First-principles data

tetragonal ordered PtGe0.4Si0.6 (P4/mmm) by DFT-r2SCAN → cell volume per atom 15.2 A^3/atom
tetragonal PbZnLa6C2 (P4/mmm) by SevenNet-l3i5 (machine-learned potential) → cell volume per atom 28.7 A^3/atom